Crystal, System, Theory, Remark, "Overall reaction energy, separated reactants to separated products [eV]"
amorphous HfO2 with 6.7 OH per nm², "reaction [C6H6N]* + HfCpCl3 → Cl* + [C6H6N]Hf(C5H5)Cl2 (HfCpCl3 = trichloro(cyclopentadienyl)hafnium) at a full inhibitor layer of aniline (bound by aniline + OH* → C6H6N* + H2O; 4.2 per nm²), less one molecule per cell,, 1.19 nm² cell", r2SCAN+rVV10, not checked against measurements; one patch of a glass that a learned potential made, 0.25